Relaxed structures from a DFT study of Cd on Ga's site at the threading mixed (a+c) dislocation in GaN (P63mc)

They can include metastable forms and reference structures, such as a clean host or a free molecule. Learned potentials proposed many of the starting structures, and made any amorphous part.

The defect in the dipole's cell (CdGa335N336, charge -1), relaxed in r2SCAN:
672
Lattice="19.2073 -19.3712 2.4399 18.9034 19.3712 -3.2153 0 0 10.3674" pbc="T T T"
N 16.969 11.992 -1.857
N 21.713 9.215 -1.772
N 23.343 11.994 -1.787
N 20.179 11.984 -1.747
N 15.517 14.842 -1.745
Ga 13.684 10.171 -1.563
N 18.752 14.769 -1.63
N 21.937 14.762 -1.623
Ga 28.042 7.448 -1.506
Ga 26.452 10.162 -1.368
N 20.642 17.537 -1.413
N 17.468 17.573 -1.414
Ga 16.896 10.12 -1.272
Ga 15.349 12.946 -1.302
Ga 24.913 7.424 -1.2
Ga 23.301 10.158 -1.175
Ga 24.942 12.914 -1.179
Ga 26.619 4.716 -1.128
Ga 18.547 7.352 -1.14
Ga 21.757 7.388 -1.084
Ga 20.117 10.133 -1.143
Ga 18.58 12.898 -1.113
Ga 21.78 12.906 -1.079
Ga 17.164 15.696 -0.968
Ga 20.333 4.614 -0.915
Ga 23.508 4.648 -0.94
Ga 20.373 15.672 -0.92
Ga 28.591 2.086 -0.798
Ga 25.456 1.913 -0.701
Ga 19.09 18.451 -0.694
Ga 35.358 0.999 -0.606
Ga 32.207 1.272 -0.609
Ga 19.138 1.824 -0.628
Ga 22.299 1.866 -0.638
Ga 30.326 -0.516 -0.501
Ga 27.367 -0.811 -0.357
N 32.567 4.787 -0.366
Ga 24.219 -0.891 -0.336
N 7.081 4.636 -0.28
Ga 12.851 0.538 -0.128
Ga 34.171 3.791 -0.107
N 10.356 4.572 -0.113
N 8.858 7.385 -0.069
Ga 9.885 0.84 0.032
Ga 6.738 0.912 0.044
Ga 3.576 0.92 0.06
N 10.518 10.185 0.079
N 12.121 7.316 0.215
N 31.421 -4.357 0.286
Ga 16.791 -3.799 0.315
Ga 29.55 -3.591 0.259
Ga 5.447 3.695 0.266
Ga 8.657 3.664 0.332
N 29.555 4.796 0.27
N 13.725 4.403 0.408
N 27.981 7.47 0.434
N 13.728 10.167 0.412
Ga 7.21 6.466 0.451
Ga 11.93 3.576 0.558
Ga 10.429 6.413 0.636
N 15.332 7.28 0.59
N 26.407 10.183 0.576
Ga 31.316 -6.272 0.706
N 12.204 -4.772 0.728
Ga 31.19 4.068 0.721
N 24.891 7.419 0.746
N 16.921 10.124 0.695
N 15.384 12.968 0.667
Ga 15.398 -6.587 0.834
N 26.593 4.69 0.814
N 18.566 7.332 0.823
N 20.118 10.135 0.814
N 23.28 10.167 0.775
N 18.58 12.917 0.847
N 24.899 12.946 0.77
N 10.644 -7.437 0.887
N 17.126 4.504 0.925
Ga 29.607 6.601 0.887
N 21.759 7.376 0.87
Ga 12.083 9.206 0.857
N 21.756 12.928 0.874
N 33.5 -1.653 1.041
N 20.359 4.582 1.045
N 23.519 4.624 1.011
Ga 13.675 6.291 1.016
N 17.146 15.729 0.993
N 20.337 15.706 1.036
Ga 13.844 -9.27 1.075
Ga 28.019 9.272 1.063
Ga 13.696 12.049 1.066
N 7.553 -7.388 1.239
Ga 13.846 -4.061 1.187
Ga 33.078 -3.56 1.236
N 28.641 2.006 1.153
Ga 15.276 9.176 1.188
Ga 12.277 -6.584 1.337
N 9.229 -4.668 1.27
N 32.231 1.346 1.33
N 16.007 1.638 1.349
N 19.163 1.781 1.332
N 22.326 1.835 1.319
N 25.486 1.878 1.257
Ga 26.502 6.532 1.314
Ga 24.879 9.249 1.344
N 19.05 18.495 1.261
N 30.297 -0.539 1.43
N 35.363 1.034 1.351
Ga 28.194 3.834 1.406
Ga 16.951 6.401 1.402
Ga 18.508 9.202 1.407
Ga 16.932 11.986 1.363
Ga 23.343 11.992 1.447
Ga 15.438 14.809 1.414
Ga 10.693 -9.241 1.502
N 6.167 -4.609 1.502
Ga 20.187 6.452 1.548
Ga 23.37 6.48 1.519
Ga 21.716 9.226 1.458
Ga 20.16 11.977 1.479
N 11.203 -1.987 1.564
N 24.231 -0.923 1.618
N 27.359 -0.847 1.593
Ga 15.596 3.513 1.58
Ga 18.712 14.746 1.579
Ga 21.911 14.746 1.604
N 8.063 -1.852 1.687
N 14.761 -1.368 1.702
N 17.898 -1.057 1.719
N 21.073 -0.964 1.654
Ga 18.806 3.654 1.741
Ga 25.134 3.734 1.678
Ga 9.166 -6.506 1.783
N 4.904 -1.833 1.768
Ga 35.147 -0.858 1.771
N 12.832 0.567 1.802
Ga 21.994 3.699 1.765
N 34.144 3.87 1.827
Ga 17.431 17.535 1.806
Ga 20.608 17.513 1.811
Ga 10.833 -3.824 1.852
N 23.015 -3.711 1.929
N 26.209 -3.675 1.95
Ga 32.117 -0.59 1.893
N 19.865 -3.749 2.014
N 3.599 0.942 2.015
N 6.761 0.938 1.998
N 9.899 0.88 1.984
Ga 23.963 0.95 2.036
Ga 27.145 1.033 1.975
Ga 30.345 1.442 2.02
N 23.073 -14.725 2.127
Ga 7.771 -3.71 2.139
Ga 17.666 0.832 2.1
Ga 20.801 0.911 2.072
Ga 33.846 2.015 2.137
N 19.907 -14.715 2.199
N 24.826 -11.973 2.248
N 21.617 -6.488 2.181
N 24.809 -6.464 2.154
N 29.45 -3.559 2.18
Ga 14.653 0.578 2.247
N 5.469 3.716 2.224
N 21.631 -11.979 2.271
N 23.266 -9.228 2.254
N 26.482 -9.207 2.306
N 28.049 -6.416 2.289
N 16.767 -3.883 2.252
Ga 4.639 -3.692 2.263
Ga 29.027 -1.669 2.332
N 8.686 3.696 2.294
N 16.787 -14.65 2.394
N 18.476 -11.966 2.437
N 20.091 -9.247 2.358
N 18.47 -6.538 2.37
Ga 19.55 -1.883 2.433
Ga 22.709 -1.84 2.371
Ga 25.871 -1.794 2.355
Ga 12.879 -1.399 2.405
Ga 9.708 -1.004 2.387
N 7.226 6.479 2.41
Ga 19.619 -18.446 2.54
Ga 16.39 -2.035 2.53
Ga 3.354 -0.924 2.5
Ga 6.526 -0.931 2.457
N 11.96 3.594 2.515
N 31.069 3.773 2.538
N 16.936 -9.255 2.622
Ga 24.651 -4.587 2.644
N 10.463 6.426 2.603
Ga 21.48 -15.682 2.731
N 31.348 -6.349 2.682
Ga 21.483 -4.623 2.679
Ga 11.564 1.7 2.714
Ga 2.048 1.846 2.743
Ga 5.215 1.849 2.717
Ga 8.387 1.817 2.727
Ga 18.345 -15.667 2.849
N 15.335 -11.934 2.759
Ga 23.235 -7.372 2.833
N 15.338 -6.56 2.773
Ga 27.88 -4.512 2.755
N 29.544 6.542 2.825
N 12.117 9.193 2.83
Ga 20.065 -12.916 2.946
Ga 23.224 -12.908 2.853
Ga 21.697 -10.153 2.936
Ga 24.873 -10.127 2.904
Ga 20.087 -7.41 2.947
Ga 26.441 -7.332 2.881
Ga 18.384 -4.684 2.854
Ga 7.099 4.61 2.942
Ga 32.674 4.689 2.88
Ga 28.083 -10.119 3.024
N 13.786 -9.239 3.015
N 13.726 -3.78 3.005
N 13.737 6.295 2.995
N 27.97 9.244 3.004
N 13.732 12.066 3.027
Ga 18.552 -10.161 3.121
Ga 29.677 -7.29 3.114
Ga 10.361 4.532 3.099
Ga 8.845 7.372 3.148
Ga 16.94 -12.882 3.185
N 12.203 -11.894 3.206
Ga 16.968 -7.44 3.236
N 33.107 -3.542 3.229
N 15.312 9.171 3.158
N 12.214 -6.528 3.276
Ga 15.317 -4.722 3.329
Ga 31.325 -4.47 3.325
N 28.095 3.746 3.344
N 26.446 6.49 3.258
N 24.853 9.233 3.29
Ga 10.473 10.18 3.298
N 16.962 12 3.331
N 10.636 -9.207 3.443
N 16.98 6.379 3.368
Ga 12.081 7.303 3.425
N 18.527 9.197 3.369
N 21.713 9.215 3.412
N 20.179 11.984 3.436
N 23.344 11.994 3.397
N 15.545 14.854 3.404
Ga 15.413 -10.143 3.452
N 15.54 3.52 3.52
Ga 29.699 4.744 3.514
N 20.179 6.428 3.505
N 23.336 6.45 3.47
N 18.769 14.766 3.542
Ga 13.83 -12.803 3.603
N 25.065 3.685 3.624
Ga 13.763 4.423 3.644
Ga 13.678 10.177 3.629
N 21.942 14.761 3.558
Ga 13.84 -7.446 3.673
N 9.106 -6.464 3.726
N 35.105 -0.82 3.722
N 18.765 3.622 3.699
N 21.942 3.657 3.719
Ga 28.042 7.448 3.678
N 10.737 -3.741 3.787
N 32.081 -0.573 3.831
Ga 15.297 7.296 3.801
Ga 26.452 10.161 3.815
N 20.645 17.538 3.768
N 17.474 17.583 3.771
Ga 12.265 -10.108 3.874
N 27.072 0.984 3.934
Ga 16.893 10.123 3.912
Ga 15.335 12.953 3.884
Ga 12.352 -4.729 3.974
N 17.616 0.789 4.049
N 20.744 0.862 4.025
N 23.895 0.899 3.991
N 30.284 1.351 3.959
Ga 18.546 7.353 4.043
Ga 24.912 7.424 3.984
Ga 20.116 10.133 4.041
Ga 23.301 10.158 4.009
Ga 24.943 12.914 4.004
Ga 10.709 -7.418 4.131
N 7.705 -3.66 4.084
N 33.839 2.092 4.085
Ga 17.082 4.558 4.138
Ga 26.618 4.716 4.055
Ga 21.756 7.389 4.1
Ga 18.581 12.897 4.072
Ga 21.781 12.906 4.104
N 4.588 -3.652 4.214
Ga 33.445 -1.765 4.227
N 14.616 0.548 4.18
Ga 23.507 4.649 4.243
Ga 17.229 15.704 4.228
N 22.648 -1.891 4.325
N 25.807 -1.847 4.309
N 28.943 -1.739 4.282
N 12.824 -1.327 4.341
N 9.649 -0.953 4.347
Ga 20.332 4.615 4.269
Ga 20.388 15.673 4.264
N 19.494 -1.938 4.388
N 6.469 -0.885 4.412
Ga 28.586 2.085 4.384
N 19.637 -18.419 4.496
Ga 7.578 -7.388 4.48
Ga 9.258 -4.693 4.514
N 16.385 -2.115 4.481
N 3.304 -0.882 4.454
Ga 22.295 1.867 4.546
Ga 25.45 1.916 4.481
Ga 19.103 18.458 4.492
N 21.421 -4.667 4.63
N 24.597 -4.626 4.602
Ga 35.333 0.971 4.563
Ga 32.199 1.255 4.572
Ga 15.984 1.716 4.571
Ga 19.136 1.825 4.556
N 21.495 -15.662 4.685
Ga 6.158 -4.624 4.737
N 27.814 -4.572 4.705
Ga 30.305 -0.525 4.69
N 11.501 1.781 4.671
N 2.001 1.888 4.697
N 5.172 1.888 4.671
N 8.348 1.863 4.683
N 18.346 -15.639 4.798
N 23.229 -12.895 4.807
N 23.203 -7.393 4.787
N 26.422 -7.358 4.843
N 18.302 -4.742 4.799
Ga 11.151 -2.073 4.798
Ga 24.205 -0.889 4.847
Ga 27.335 -0.803 4.824
N 32.569 4.785 4.817
N 20.055 -12.902 4.895
N 21.677 -10.154 4.887
N 24.87 -10.131 4.861
N 20.036 -7.432 4.894
Ga 8.03 -1.884 4.914
Ga 14.733 -1.284 4.94
Ga 17.878 -0.994 4.941
Ga 21.049 -0.925 4.881
N 7.079 4.634 4.904
N 28.093 -10.134 4.988
Ga 4.873 -1.854 4.996
N 16.91 -12.86 5.127
N 18.514 -10.162 5.065
N 29.671 -7.337 5.077
Ga 12.85 0.538 5.056
Ga 34.168 3.782 5.075
N 10.355 4.57 5.07
N 8.854 7.379 5.115
N 16.897 -7.471 5.178
N 31.089 -4.481 5.201
Ga 19.85 -3.71 5.247
Ga 22.987 -3.679 5.158
Ga 26.166 -3.64 5.181
Ga 9.884 0.84 5.216
Ga 3.571 0.919 5.243
Ga 6.735 0.911 5.227
Ga 18.097 -17.504 5.257
N 15.197 -4.813 5.267
Ga 29.382 -3.564 5.319
N 10.504 10.166 5.269
Ga 19.955 -14.756 5.434
Ga 23.106 -14.753 5.356
N 15.357 -10.158 5.393
Ga 21.616 -6.463 5.413
Ga 24.789 -6.435 5.379
Ga 5.445 3.693 5.45
N 12.12 7.312 5.399
N 13.765 -12.838 5.543
Ga 21.66 -11.992 5.504
Ga 24.836 -11.981 5.475
Ga 23.272 -9.218 5.484
Ga 26.468 -9.199 5.528
Ga 28.006 -6.387 5.509
Ga 16.787 -3.799 5.499
Ga 8.656 3.663 5.515
N 29.556 4.799 5.453
Ga 16.858 -14.707 5.635
Ga 20.118 -9.24 5.595
N 13.765 -7.48 5.613
Ga 18.492 -6.51 5.611
N 13.725 4.401 5.592
Ga 7.207 6.463 5.635
N 27.981 7.471 5.618
N 13.735 10.159 5.599
Ga 18.526 -11.987 5.676
Ga 11.929 3.576 5.742
N 12.203 -10.136 5.813
Ga 10.428 6.412 5.819
N 15.333 7.277 5.773
N 26.408 10.183 5.759
Ga 16.984 -9.267 5.863
Ga 31.234 -6.314 5.874
N 12.204 -4.772 5.911
Ga 31.19 4.071 5.902
N 24.891 7.419 5.929
N 16.922 10.123 5.877
N 15.384 12.982 5.85
Ga 15.402 -11.971 6.001
Ga 15.397 -6.587 6.018
N 26.591 4.694 5.997
N 18.566 7.331 6.007
Ga 12.083 9.206 6.036
N 20.119 10.134 5.998
N 23.281 10.167 5.959
N 18.585 12.917 6.031
N 24.9 12.945 5.953
N 10.644 -7.437 6.07
N 17.126 4.503 6.108
Ga 29.608 6.602 6.071
N 21.759 7.376 6.054
N 21.759 12.928 6.058
N 33.518 -1.584 6.196
N 20.358 4.582 6.229
N 23.517 4.626 6.194
Ga 13.675 6.29 6.2
Ga 28.019 9.272 6.247
Ga 13.672 12.065 6.23
N 17.209 15.733 6.183
N 20.36 15.707 6.219
Ga 13.844 -9.27 6.259
N 28.638 2.015 6.334
Ga 12.272 -11.934 6.449
N 7.554 -7.388 6.423
Ga 13.845 -4.061 6.371
N 25.478 1.886 6.439
Ga 15.276 9.174 6.37
N 19.071 18.502 6.445
Ga 12.277 -6.585 6.52
N 9.229 -4.668 6.454
N 35.37 1.062 6.523
N 32.234 1.36 6.511
N 16.006 1.637 6.533
N 19.162 1.781 6.515
N 22.323 1.837 6.503
Ga 26.502 6.534 6.498
Ga 24.88 9.249 6.528
Ga 16.931 11.985 6.542
N 30.294 -0.513 6.616
Ga 28.193 3.841 6.588
Ga 16.951 6.4 6.586
Ga 18.509 9.202 6.591
Ga 21.717 9.225 6.642
Ga 23.345 11.99 6.631
Ga 10.693 -9.241 6.686
N 6.169 -4.609 6.685
Ga 33.445 -3.407 6.665
N 11.203 -1.987 6.748
Ga 20.187 6.452 6.732
Ga 23.369 6.481 6.703
Ga 20.162 11.975 6.662
Ga 15.527 14.798 6.67
N 21.069 -0.964 6.838
N 24.222 -0.919 6.802
N 27.331 -0.817 6.769
Ga 15.595 3.513 6.763
Ga 18.747 14.743 6.778
Ga 21.924 14.745 6.791
N 8.063 -1.851 6.871
N 14.76 -1.368 6.886
N 17.896 -1.057 6.903
Ga 18.805 3.653 6.924
Ga 21.992 3.7 6.949
Ga 25.131 3.74 6.862
Ga 9.166 -6.506 6.967
Ga 10.833 -3.824 7.035
N 4.905 -1.832 6.951
Ga 35.18 -0.808 6.96
N 12.832 0.568 6.986
N 34.144 3.878 7.01
Ga 17.459 17.543 6.994
Ga 20.621 17.514 6.998
N 23.004 -3.711 7.114
N 26.179 -3.667 7.141
Ga 32.112 -0.567 7.086
N 18.049 -17.456 7.21
N 19.86 -3.75 7.198
N 29.307 -3.469 7.221
N 3.6 0.944 7.198
N 6.761 0.939 7.182
N 9.899 0.88 7.167
Ga 23.961 0.953 7.219
Ga 27.136 1.052 7.16
Ga 30.348 1.466 7.204
N 23.07 -14.727 7.311
N 24.803 -6.463 7.338
Ga 7.773 -3.709 7.322
Ga 17.665 0.831 7.284
Ga 20.8 0.911 7.256
Ga 33.849 2.024 7.323
N 19.902 -14.72 7.382
N 24.825 -11.974 7.433
N 23.263 -9.229 7.438
N 21.614 -6.489 7.365
N 16.765 -3.883 7.436
Ga 4.643 -3.692 7.446
Ga 14.653 0.578 7.43
N 5.471 3.718 7.408
N 21.629 -11.982 7.455
N 20.09 -9.248 7.542
N 26.48 -9.205 7.491
N 28.044 -6.399 7.477
Ga 25.863 -1.787 7.54
Ga 28.995 -1.624 7.497
N 8.686 3.697 7.478
N 16.783 -14.655 7.577
N 18.474 -11.968 7.621
N 18.469 -6.539 7.554
Ga 19.548 -1.883 7.617
Ga 22.705 -1.839 7.555
Ga 12.878 -1.399 7.589
Ga 9.708 -1.003 7.571
Ga 6.527 -0.931 7.64
N 7.23 6.485 7.595
Ga 19.61 -18.451 7.722
Ga 16.388 -2.036 7.714
Ga 3.358 -0.922 7.684
N 11.96 3.595 7.698
N 31.068 3.774 7.719
N 16.936 -9.256 7.806
N 31.333 -6.446 7.812
Ga 24.64 -4.586 7.832
N 10.464 6.428 7.786
Ga 21.477 -15.685 7.915
N 15.335 -11.935 7.943
Ga 21.478 -4.624 7.864
Ga 27.877 -4.487 7.934
Ga 11.564 1.701 7.898
Ga 2.052 1.85 7.927
Ga 8.388 1.818 7.911
Ga 5.217 1.851 7.9
Ga 18.337 -15.676 8.03
Ga 23.223 -12.909 8.037
Ga 23.233 -7.373 8.017
N 15.338 -6.561 7.957
Ga 18.382 -4.684 8.039
N 29.544 6.543 8.009
N 12.122 9.194 8.011
Ga 20.062 -12.919 8.13
Ga 21.695 -10.154 8.12
Ga 24.872 -10.126 8.087
Ga 20.085 -7.411 8.131
Ga 26.442 -7.327 8.061
Ga 7.101 4.614 8.126
Ga 32.673 4.691 8.064
Ga 28.076 -10.126 8.211
N 13.786 -9.24 8.199
N 13.726 -3.781 8.189
N 13.737 6.296 8.178
N 27.97 9.244 8.188
N 13.745 12.056 8.215
Ga 18.551 -10.164 8.304
Ga 29.688 -7.296 8.293
Cd 31.196 -4.232 8.327
Ga 10.361 4.534 8.283
Ga 8.851 7.381 8.332
N 15.316 9.167 8.343
Ga 16.938 -12.886 8.369
N 12.204 -11.894 8.389
Ga 16.967 -7.441 8.42
N 26.447 6.49 8.442
N 12.214 -6.528 8.46
Ga 15.316 -4.723 8.513
N 33.357 -3.399 8.527
N 28.096 3.748 8.527
N 24.853 9.233 8.474
Ga 10.495 10.202 8.477
Ga 15.413 -10.144 8.636
N 10.637 -9.207 8.627
N 16.981 6.378 8.552
Ga 12.081 7.304 8.608
N 18.53 9.194 8.552
N 15.54 3.519 8.704
Ga 29.699 4.746 8.699
N 20.18 6.427 8.689
N 23.337 6.449 8.654
Ga 13.831 -12.804 8.787
N 25.067 3.684 8.809
Ga 13.763 4.423 8.827
Ga 13.84 -7.446 8.857
N 9.107 -6.464 8.91
N 35.165 -0.764 8.908
N 18.766 3.621 8.883
N 21.944 3.656 8.903
N 10.738 -3.741 8.97
N 32.112 -0.554 9.017
Ga 15.298 7.294 8.984
Ga 12.266 -10.109 9.057
N 27.081 0.984 9.121
N 30.295 1.364 9.145
Ga 12.352 -4.729 9.157
N 17.618 0.789 9.234
N 20.748 0.861 9.209
N 23.901 0.899 9.176
Ga 10.71 -7.418 9.315
N 7.708 -3.66 9.268
N 33.851 2.103 9.273
Ga 17.083 4.557 9.321
N 4.596 -3.652 9.397
N 14.617 0.548 9.364
N 22.66 -1.891 9.51
N 25.831 -1.843 9.496
N 28.98 -1.737 9.461
Ga 33.529 -1.678 9.458
N 12.825 -1.327 9.524
N 9.651 -0.953 9.53
N 19.499 -1.938 9.572
N 3.313 -0.88 9.637
N 6.472 -0.884 9.596
N 19.639 -18.414 9.678
Ga 7.579 -7.388 9.664
Ga 9.259 -4.693 9.698
N 16.387 -2.114 9.665
N 21.435 -4.664 9.816
N 24.636 -4.619 9.791
Ga 15.985 1.715 9.754
N 21.497 -15.659 9.868
Ga 6.163 -4.625 9.921
N 27.941 -4.543 9.917
N 11.502 1.782 9.855
N 2.009 1.891 9.88
N 5.175 1.89 9.855
N 8.35 1.864 9.867
N 18.348 -15.631 9.979
N 23.231 -12.892 9.991
N 24.877 -10.124 10.045
N 23.214 -7.388 9.972
N 26.444 -7.344 10.026
N 18.308 -4.741 9.983
Ga 11.152 -2.073 9.982
N 20.057 -12.898 10.079
N 21.68 -10.151 10.07
N 20.041 -7.43 10.078
Ga 8.033 -1.884 10.098
Ga 14.735 -1.284 10.123
Ga 17.881 -0.995 10.125
Ga 21.056 -0.926 10.065
N 18.516 -10.16 10.249
N 28.105 -10.117 10.177
Ga 4.879 -1.854 10.18
N 16.911 -12.857 10.31
N 29.728 -7.287 10.276
Ga 23.008 -3.678 10.341
Ga 18.105 -17.492 10.441
N 16.899 -7.47 10.362
Ga 19.858 -3.71 10.431
Ga 26.223 -3.634 10.361
Ga 23.108 -14.751 10.54
N 15.2 -4.812 10.45
Ga 19.958 -14.751 10.617
N 15.358 -10.157 10.577
Ga 21.622 -6.462 10.597
Ga 24.803 -6.432 10.564
N 13.765 -12.836 10.727
Ga 21.662 -11.989 10.688
Ga 24.839 -11.977 10.658
Ga 23.276 -9.214 10.667
Ga 26.475 -9.19 10.713
Ga 28.036 -6.382 10.692
Ga 16.86 -14.703 10.819
Ga 20.12 -9.238 10.779
N 13.765 -7.479 10.797
Ga 18.495 -6.51 10.795
Ga 18.528 -11.985 10.86
N 12.203 -10.135 10.997
Ga 16.985 -9.266 11.047
Ga 15.402 -11.97 11.184
Ga 12.272 -11.932 11.632
N 18.066 -17.439 12.395
